First-principles data

1. Co6Fe3AlIn2 (space group Immm, No. 71): PBEsol ΔH_mix relative to Co2FeAl (Fm-3m) and Co2FeIn (Fm-3m) 5.289 meV atom⁻¹, Voigt-Reuss-Hill Poisson ratio ν_VRH 0.317, polycrystalline longitudinal elastic wave velocity v_l 5.832 km/s, polycrystalline shear wave velocity 3.019 km/s, Debye temperature from elastic wave velocities 436.9 K